With DFT-HSE06, we obtain for near-interface oxygen vacancy in a-HfO2/a-In2O3 (5.0 Å into the amorphous In2O3 from interface 1, at a site bonded to 4 In) (remark: one site in one model; one charge is only metastable; the defect moves or rebonds away from this site; not converged with the cell's size; a lower structure may be missing; this method missed its lab check) a thermodynamic charge-state transition energy (+2/0) measured from the valence band top of amorphous In2O3 of 3.15 eV, an energy from the +2/0 transition level up to the amorphous In2O3 CBM of -1.11 eV, a thermodynamic charge-state transition energy (+2/0) measured from the valence band top of amorphous HfO2 of 3.36 eV and an energy from the +2/0 transition level up to the amorphous HfO2 CBM of 2.19 eV.